Calculated properties

When an Al vacancy close to the SiO2/Al0.25Ga0.75N interface for the two polar orientations of Al0.25Ga0.75N (3.9 Å into the Al0.25Ga0.75N from interface 2, the N face, (000-1), of Al0.25Ga0.75N against SiO2, at a site bonded to 4 N) is calculated with HSE06 (remark: one site in one model; not converged with the cell's size; an unsure charge correction; this method missed its lab check), the transition level above valence band of Al0.25Ga0.75N (-2/-3) is 2.11 eV, the transition level below conduction band of Al0.25Ga0.75N (-2/-3) is 1.61 eV, the transition level above valence band of amorphous SiO2 (-2/-3) is 3.04 eV and the transition level below conduction band of amorphous SiO2 (-2/-3) is 4.43 eV.